Simulation summary

Cu at the Σ7 (21-30)[0001] symmetric tilt grain boundary in hcp Ru, one solute atom per 0.61 nm² | DFT (PBEsol) (remark: the same calculation in r2SCAN missed its lab check) | segregation energy from a substitutional site in bulk Ru (negative if bound) (most stable site): -0.75 eV